Computed values

When the hafnium tungsten carbide HfWC (P3m1, trigonal) is calculated with revPBE, the average DOS within approximately ±0.2 eV of the Fermi level is 0.319 states/eV per atom and the mean carrier speed at the Fermi energy is 2.225 10⁵ m/s.

When γ-TiH (P42/mmc) (+1.5% biaxial strain in the (001) plane) is calculated with r²SCAN, the average DOS within approximately ±0.2 eV of the Fermi level is 0.493 states/eV per atom and the mean carrier speed at the Fermi energy is 2.787 10⁵ m/s.

When the hafnium nickel silicide Hf₃NiSi₄ (Pm, monoclinic) (under biaxial strain of +0.75% in the (010) plane) is calculated with GGA-PBEsol, the average DOS within approximately ±0.2 eV of the Fermi level is 0.473 states/eV per atom, the E_strained − E_unstrained is 1.126 meV atom⁻¹ and the half-trace of the in-plane stress tensor (compression negative) is 1.427 GPa.

When ordered Hf₀.₅Zr₀.₅N (P4/mmm, tetragonal) (under biaxial strain of -0.8% in the (001) plane) is calculated with GGA-PBE, the average DOS within approximately ±0.2 eV of the Fermi level is 0.313 states/eV per atom, the mean carrier speed at the Fermi energy is 10.00 10⁵ m/s, the E_strained − E_unstrained is 2.824 meV atom⁻¹ and the half-trace of the in-plane stress tensor (compression negative) is -4.904 GPa.